{"formula": "CF adsorbed on amorphous SiO2 with 4.1 OH per nm²", "case": "coverage 0.69 per nm², reacted: split into CO (with O from the surface, on Si) and F (on Si), 1 C-F bond opened", "xc": "r²SCAN+rVV10", "remark": "this method missed its lab check; one small patch, and a learned potential made the glass; the surface is metastable, as it has a lower form; other products may be lower", "reactive adsorption energy from the gas (negative if exothermic) [eV]": -2.46}
{"formula": "SiH2(NMe2)2 adsorbed on bare Ru(0001)", "case": "coverage 0.99 per nm², reacted: split into SiC4H13N2 (on Ru) and H (on Ru), 1 Si-H bond opened", "xc": "vdW-DF2", "remark": "the same calculation in r2SCAN+rVV10 missed its lab check; other products may be lower", "reactive adsorption energy from the gas (negative if exothermic) [eV]": -2.20}
{"formula": "Si2H6 on a Si(100)-(2×1) slab whose dimer atoms each carry one Cl", "case": "coverage 0.85 per nm², reacted: split into SiH3Cl (with Cl from the surface, unbound) and SiH3 (on Si), 1 Si-Si bond opened", "xc": "HSE06-D3//r²SCAN+rVV10", "remark": "not checked against measurements; other products may be lower", "reactive adsorption energy from the gas (negative if exothermic) [eV]": -0.62}
{"formula": "EtSH adsorbed on bare monoclinic HfO2(001)", "case": "coverage 0.95 per nm², reacted: split into C2H5S (on Hf) and H (on O), 1 S-H bond opened", "xc": "ωB97M-V//r²SCAN+rVV10", "remark": "not checked against measurements; the surface is metastable, as it has a lower form; other products may be lower", "reactive adsorption energy from the gas (negative if exothermic) [eV]": -1.99}
{"formula": "HCOOH adsorbed on bare RuO2(110)", "case": "coverage 0.85 per nm², reacted: split into CHO2 (on Ru) and H (on O), 1 O-H bond opened", "xc": "rev-vdW-DF2", "remark": "the same calculation in r2SCAN+rVV10 missed its lab check; other products may be lower", "reactive adsorption energy from the gas (negative if exothermic) [eV]": -2.61}
{"formula": "HfCp(NMe2)3 adsorbed on bare Si0.5Ge0.5(100), with buckled dimers (p(2×2))", "case": "coverage 0.82 per nm², reacted: split into HfC9H17N2 (on Ge) and C2H6N (on Si), 1 Hf-N bond opened", "xc": "rev-vdW-DF2//r²SCAN+rVV10", "remark": "the same calculation in r2SCAN+rVV10 missed its lab check; one random arrangement of the alloy; other products may be lower", "reactive adsorption energy from the gas (negative if exothermic) [eV]": -2.29}
{"formula": "Hf(OiPr)4 adsorbed on TiN(111), with a full layer of O in the places of the next N", "case": "coverage 0.68 per nm², reacted: split into HfC9H21O3 (on O) and C3H7O (on Ti), 1 Hf-O bond opened", "xc": "vdW-DF2", "remark": "not checked against measurements; an idealized termination; counts from the monomer, though the vapour can be largely dimers; other products may be lower", "reactive adsorption energy from the gas (negative if exothermic) [eV]": -3.08}
{"formula": "adsorbed NF3 on amorphous InGaZnO4 at an OH coverage of 6.9 groups per nm²", "case": "coverage 0.86 per nm², reacted: split into NOF (with O from the surface, unbound), F (on Ga and Zn) and F (on Ga), 2 F-N bonds opened", "xc": "HSE06-D3//r²SCAN+rVV10", "remark": "not checked against measurements; one small patch, and a learned potential made the glass; the surface is metastable, as it has a lower form; other products may be lower", "reactive adsorption energy from the gas (negative if exothermic) [eV]": -4.27}
{"formula": "ZnMe2 adsorbed on bare Ge(100), with buckled dimers (p(2×2))", "case": "coverage 0.78 per nm², reacted: split into ZnCH3 (on Ge) and CH3 (on Ge), 1 Zn-C bond opened", "xc": "RPBE-D3//r²SCAN+rVV10", "remark": "the same calculation in r2SCAN+rVV10 missed its lab check; other products may be lower", "reactive adsorption energy from the gas (negative if exothermic) [eV]": -1.52}
{"formula": "HBr adsorbed on amorphous Si3N4 with 4.3 NH2 and 4.3 NH per nm²", "case": "coverage 0.86 per nm², reacted: split into Br (unbound) and H (on N), 1 Br-H bond opened", "xc": "r²SCAN+rVV10", "remark": "not checked against measurements; one small patch, and a learned potential made the glass; the surface is metastable, as it has a lower form; other products may be lower", "reactive adsorption energy from the gas (negative if exothermic) [eV]": -1.56}
{"formula": "SiH4 on clean Cu(110)", "case": "coverage 0.93 per nm², reacted: split into SiH3 (on Cu) and H (on Cu), 1 Si-H bond opened", "xc": "vdW-DF2", "remark": "the same calculation in r2SCAN+rVV10 missed its lab check; other products may be lower", "reactive adsorption energy from the gas (negative if exothermic) [eV]": -0.04}
{"formula": "HF adsorption on GaN(10-10) bearing Ga–NH2 and N–H terminations, one per top atom", "case": "coverage 1.01 per nm², reacted: split into F (unbound) and H (on N), 1 F-H bond opened", "xc": "HSE06-D3//r²SCAN+rVV10", "remark": "not checked against measurements; other products may be lower", "reactive adsorption energy from the gas (negative if exothermic) [eV]": -1.08}
{"formula": "EtNH2 adsorbed on hydroxylated anatase TiO2(001), with 4.7 terminal OH per nm²", "case": "coverage 0.78 per nm², reacted: C2H8N (with H from the surface, unbound)", "xc": "RPBE-D3//r²SCAN+rVV10", "remark": "not checked against measurements; the real surface's reconstruction is left out; other products may be lower", "reactive adsorption energy from the gas (negative if exothermic) [eV]": -1.27}
{"formula": "CO adsorbed on bare cubic TaN(100), distorted", "case": "coverage 0.65 per nm², reacted: CNO (with N from the surface, on Ta)", "xc": "RPBE", "remark": "the same calculation in r2SCAN+rVV10 missed its lab check; the thin slab distorts; the surface is metastable, as it has a lower form; other products may be lower", "reactive adsorption energy from the gas (negative if exothermic) [eV]": -1.93}
{"formula": "BuSH adsorbed on W(110), with half a layer of O in threefold hollows (2×1)", "case": "coverage 0.88 per nm², reacted: split into C4H9S (on W) and H (on W), 1 S-H bond opened", "xc": "rev-vdW-DF2", "remark": "not checked against measurements; other products may be lower", "reactive adsorption energy from the gas (negative if exothermic) [eV]": -2.45}